{"formula": "ordered Sc0.5Ga0.25Al0.25N", "sg": "P4/mmm", "xc": "GGA-PBEsol", "electron effective mass [m0]": 0.29}
{"formula": "YScInN3", "sg": "P3m1", "case": "+1.5% [11-20]/[1-100] shear strain", "xc": "r²SCAN", "remark": "doubtful", "electron effective mass [m0]": 0.48}
{"formula": "ordered Rb0.6Na0.4Br", "sg": "I4/mmm", "case": "at 6 GPa", "xc": "GGA-PBE", "electron effective mass [m0]": 0.34}
{"formula": "ZnGeP2", "sg": "Pna21", "xc": "GGA-PBE", "electron effective mass [m0]": 0.36}
{"formula": "HfSiO4", "sg": "P-421m", "case": "at 5 GPa", "xc": "LDA", "electron effective mass [m0]": 1.30}
{"formula": "ordered SrZr0.5Hf0.5O3", "sg": "Fm-3m", "xc": "mBJ", "electron effective mass [m0]": 0.61}
{"formula": "chalcostibite copper antimony disulphide", "sg": "Pnma", "case": "+0.8% (001) biaxial strain", "xc": "GGA-PBE", "remark": "doubtful", "electron effective mass [m0]": 0.42}
{"formula": "24R-carborundum", "case": "-1% (0001) biaxial strain", "measured": "unstrained SiC (α, P63mc): electron mass = 0.6 m_e (averaged effective mass)", "xc": "GFN1-xTB (tight binding)", "electron effective mass [m0]": 0.58}